According to DFT-PBEsol, Nb2PtPdSi2 (Pmn21) (+3% biaxial strain in the (001) plane) has a distance from Nb to its farthest first-shell neighbor of 3.517 angstrom and an εzz (z normal to the (001) plane) of -2.330 %. At the DFT-PBEsol level, TaNbN2 (Imm2, no. 44) (+2.4% isotropic strain within the (001) plane) shows a distance from Nb to its farthest first-shell neighbor of 2.259 angstrom and an εzz (z normal to the (001) plane) of -1.296 %. At the DFT-PBE level, Ta2NbAsO10 (Pm, no. 6) (under 20 GPa pressure) shows a distance from Nb to its farthest first-shell neighbor of 2.192 angstrom and a ΔV/V0 of -9.297 %. According to DFT-r2SCAN, Nb3W2Mo2 (Fmm2, no. 42) (+1.5% isotropic strain within the (001) plane) has a distance from Nb to its farthest first-shell neighbor of 3.316 angstrom and an εzz (z normal to the (001) plane) of -1.761 %. According to DFT-PBEsol, Nb2O5 (Pmmn, no. 59) ([001] axis strained uniaxially by +1%) (remark: doubtful) has a distance from Nb to its farthest first-shell neighbor of 2.213 angstrom. According to DFT-r2SCAN, TaNb2C3 (Immm, no. 71) has a distance from Nb to its farthest first-shell neighbor of 2.250 angstrom. At the DFT-r2SCAN level, HfZrNb2N4 (Pmm2) (+1% biaxial strain in the (001) plane) shows a distance from Nb to its farthest first-shell neighbor of 2.258 angstrom and an εzz (z normal to the (001) plane) of -0.575 %. At the DFT-r2SCAN level, TaNbMoP3 (Amm2, no. 38) ([100] axis strained uniaxially by +1%) shows a distance from Nb to its farthest first-shell neighbor of 2.539 angstrom and a mean strain normal to the load axis of -0.371 %.